With HSE06, we obtain for Ar at an interstitial site (Ar_i) in HfSiO4 (space group I41/amd, No. 141) (remark: the guest may have taken a host atom's site) a shortest Ar–Hf separation, defect charge +2 of 2.49 Å.